DFT results

Formula & System & Theory & Remark & pre-reaction adsorption energy (negative = energetically favorable) [eV] & Overall reaction energy ΔE (isolated reactants → isolated products) [eV] & ΔE (separated reactants → adsorbed products, before desorption) [eV] & ΔE for desorption of the volatile product [eV] \\
\hline
OH-terminated α-cristobalite SiO$_2$(101) with 4.9 OH nm⁻² as single silanols & reaction La-O-H* + SiCl4 → La-O-SiCl3* + HCl (next cycle's ligand exchange; following O-H* + LaCp3 → O-La(C5H5)2* + CpH and then O-La(C5H5)2* + H2O → O-La(C5H5)(OH)* + CpH and then O-La(C5H5)(OH)* + H2O → O-La(OH)2* + CpH; the grafted La is bonded to two O and two OH of the surface), 1.63 nm² cell & r2SCAN+rVV10 & not checked against measurements; the starting surface has a lower form & -1.34 & -1.00 & -1.36 & 0.36 \\